{"formula": "V2SiO4", "sg": "Fd-3m", "xc": "r²SCAN+U", "Λ50 (r2SCAN+U phonon BTE, 300 K) [nm]": 89.6, "relative weight of four-phonon processes in the scattering of heat-conducting phonons at 300 K (r2SCAN+U Boltzmann transport) [%]": 3.7}
{"formula": "BaCu2O3", "sg": "Cmmm", "xc": "r²SCAN+U", "Λ50 (r2SCAN+U phonon BTE, 300 K) [nm]": 20.5, "relative weight of four-phonon processes in the scattering of heat-conducting phonons at 300 K (r2SCAN+U Boltzmann transport) [%]": 7.3}